Calculated properties

PtAu in P4/mmm, (101) surface, 6.4 Å film
functional: GGA-PBE
DOS within ~0.2 eV of EF: 1.127 states/eV per atom

Al2NP in P3m1, No. 156, (11-20) facet, 8.7 Å thick film
functional: HSE
EA: 3.6 eV

Zr2Zn in I4/mmm, (100) surface, 4.9 Å film
functional: r²SCAN
remark: doubtful: it includes the strain energy of another functional's geometry
surface energy γ: 1.8 J/m2

Li9Bi2Sb in Immm
functional: GGA-PBEsol
remark: doubtful
static k value: 24

ordered Sn0.125Si0.875 in I-42m, No. 121, P on the Si site (PSi) (site 1 of 3), 1 out of 28
functional: GGA-PBEsol
computed largest gap near EF: 0.249 eV
computed energy gap between occupied and unoccupied states: 0.000 eV

PdNiSi2 in Pmn21, (100) surface, 8.5 Å film
functional: GGA-PBE
remark: doubtful: it includes the strain energy of another functional's geometry
surface energy γ: 1.7 J/m2

rock-salt ZnO
functional: GGA-PBE
static k value: 30
expt.: ZnO (P63mc): static permittivity = 8.84 (compressional-mode transducer orientation)

PtNiGe2 in P21/m, No. 11, (010) facet, 5.4 Å thick film
functional: GGA-PBEsol
average nearest-neighbour interatomic distance: 2.357 angstrom
film thickness (nucleus to nucleus): 3.576 angstrom
separation of the closest pair of atoms: 2.297 angstrom

Fe2P2S3Se3 in Cm
functional: HSE
net spin moment: 0.8 μB/atom

TiSn3S7Se, Sb on the Sn site (SbSn) (next to 5 S and 1 Se) in a sheet, with 11.1% antimony
functional: GGA-PBE
work function Φ: 5.9 eV

NaLaO2 in R-3m, No. 166, (11-20) facet, 7.2 Å thick film
functional: r²SCAN
average nearest-neighbour interatomic distance: 2.268 angstrom
film thickness (nucleus to nucleus): 5.396 angstrom
separation of the closest pair of atoms: 2.261 angstrom

ordered Hf0.75Ti0.25Se2 in P2/m, No. 10, neutral Hf self-interstitial (Hf_i), 24 atoms per supercell
functional: PBE+D3(BJ)
computed energy gap between occupied and unoccupied states: 0.000 eV